DFT results

tetragonal B2C2Ca [I4/mcm] / r2SCAN+rVV10 / magnetic moment 0.00 Bohr magnetons per atom
trigonal sodium gallium phosphide NaGaP [P-3m1] / DFT (r2SCAN) / mass per unit volume 2.82 g/cm³ / energy above the lowest-energy combination of other phases 92 meV/atom / E_coh 2.84 eV per atom / DOS(E_F) 0.03 per eV per atom
layered antiperovskite Br3Li7O2 / AFQMC on cohesion (against r2SCAN) / AFQMC correction to the cohesive energy 0.11 eV per atom
Ba2ZnWO6 [Fm-3m] / DFT (r2SCAN) / magnetic moment 0.00 Bohr magnetons per atom